Simulation summary

When CoAg3Sn4 [P-3m1] is calculated with MACE-MPA-0 (machine-learned potential) (remark: without LO-TO splitting), the highest phonon wavenumber at q = 0 (without LO–TO splitting) is 177 1/cm.
We ran EAM (force field) on FeNiCu₂ [I4̄m2, #119] and found that its VRH shear modulus G is 51.57 GPa, its Young's modulus (Voigt–Reuss–Hill average) is 136.9 GPa, its C11 is 163.3 GPa, its C12 is 113.4 GPa, its C13 is 119.4 GPa and its C33 is 161.2 GPa.
When Ca₂HfGeO₆ [I4/m, #87] is calculated with G0W0+BSE, the exciton binding energy (lowest direct state) is 0.525 eV, the optical reflectivity at a wavelength of 589 nm is 10.66 % and the index of refraction at 589 nm is 1.970.
When Al2SiO5 [Pnnm] is calculated with HSE06+BSE, the refractive index n at 589 nm with electron-hole interaction is 1.678. Experimentally, Al2SiO5 (Pnnm) has a refractive index of 1.638 (andalusite, at 589 nm, mean over optical directions).
When Cs₂NaVI₆ [P3̄m1, #164] is calculated with PBEsol+DMFT, the largest local d moment surviving at long times in the paramagnet is 2.176 μB and the max. instantaneous d moment is 2.429 μB.
We ran r2SCAN-L on tetragonal YNbO₄ and found that its hole conductivity effective mass (directional harmonic mean) is 2.165 m0 and its median of the optical transition energies is 7.919 eV.
We ran DFT-PBEsol on NdGaO₃ [Pm3̄m, #221] and found that its optical reflectivity at a wavelength of 589 nm is 17.43 %, its index of refraction at 589 nm is 2.352, its extinction coefficient at 589 nm is 0.398, its index of refraction at 193 nm is 2.795 and its extinction coefficient at 193 nm is 1.004.
When SrRuAs [P4/nmm, #129] is calculated with optB88-vdW+U, the density of electronic states g(E) within roughly 0.2 eV on either side of the Fermi level is 0.689 states/eV per atom.
When Mo₆SnGa [P4/mmm, #123] is calculated with rMS-RPBEl, the mean atomic volume is 15.9 Å^3/atom.
When SnSiGeO6 [P1] (+0.8% biaxial strain in the (010) plane) is calculated with DFT-PBEsol (remark: doubtful), the hole conductivity effective mass (directional harmonic mean) is 4.262 m0.
We ran DFT-HSE06 on ordered GaP₀.₂₅As₀.₂₅Sb₀.₅ [Amm2, #38] (at 0.5 GPa) and found that its calculated VBM–CBM gap is 0.76 eV.
We ran DFT-PBEsol on Ti₄GaSn [P6̄m2, #187] (-0.5% biaxial strain in the (0001) plane) and found that its mean atomic volume is 16.6 Å^3/atom.